{"compound": "beta-AgGaO2", "system": "zinc substituting for gallium, site fraction 1/8", "method": "r2SCAN", "calculated largest spacing between adjacent energy levels near the Fermi level [eV]": 0.530, "calculated energy of the lowest unoccupied state relative to the highest occupied state [eV]": 0.000, "experiment": "undoped AgGaO2 (β, cristobalite structure, Pna21): band gap 2.18 eV"}
{"compound": "CsIF6", "space_group": "R-3", "system": "sulfur substituting for fluorine, site fraction 1/18", "method": "B3PW91", "calculated largest spacing between adjacent energy levels near the Fermi level [eV]": 2.787, "calculated energy of the lowest unoccupied state relative to the highest occupied state [eV]": 2.020, "net magnetic moment of the simulation cell (spin only) [μB]": 1, "maximum site-projected spin moment [μB]": 0.197}
{"compound": "W2VReS8", "space_group": "Pmm2", "method": "HLE17", "calculated largest spacing between adjacent energy levels near the Fermi level [eV]": 0.509, "calculated energy of the lowest unoccupied state relative to the highest occupied state [eV]": 0.509}
{"compound": "CaInVF6", "space_group": "P312", "method": "CAM-B3LYP", "remark": "doubtful", "calculated largest spacing between adjacent energy levels near the Fermi level [eV]": 6.601}
{"compound": "Cd2BiAsO6", "space_group": "Cmc21", "system": "neutral cadmium self-interstitial, simulation box of 40 atoms", "method": "HSE06", "calculated largest spacing between adjacent energy levels near the Fermi level [eV]": 1.750, "calculated energy of the lowest unoccupied state relative to the highest occupied state [eV]": 1.426}
{"compound": "Ag2InAlTe4", "space_group": "I-4", "system": "lead substituting for silver (site 1 of 2), site fraction 1/10", "method": "optB88-vdW", "calculated largest spacing between adjacent energy levels near the Fermi level [eV]": 0.769, "calculated energy of the lowest unoccupied state relative to the highest occupied state [eV]": 0.000}
{"compound": "VSe2", "system": "iodine substituting for selenium in a sheet, site fraction 1/24", "method": "HSE06", "calculated largest spacing between adjacent energy levels near the Fermi level [eV]": 0.582, "calculated energy of the lowest unoccupied state relative to the highest occupied state [eV]": 0.582, "net magnetic moment of the simulation cell (spin only) [μB]": 13, "maximum site-projected spin moment [μB]": 1.491}
{"compound": "ScTeI", "space_group": "P3m1", "system": "neutral tellurium-on-iodine antisite, simulation box of 27 atoms", "method": "r²SCAN+rVV10", "calculated largest spacing between adjacent energy levels near the Fermi level [eV]": 1.367, "calculated energy of the lowest unoccupied state relative to the highest occupied state [eV]": 0.000}